Calculated properties

[optB88-vdW//r2SCAN+rVV10] (0001) face of beta-Si3N4 with a mixed termination of 6.0 Cl and 6.0 NH per square nanometre, reaction Ru(tmm)(CO)3 → Ru(tmm)(CO)2* + CO (Ru(tmm)(CO)3 = tricarbonyl(trimethylenemethane)ruthenium), 1.50 nm² supercell (remark: r2SCAN+rVV10 missed its lab check on barriers): energy barrier with respect to the adsorbed state = 1.74 eV, ETS relative to the separated reactants = 1.26 eV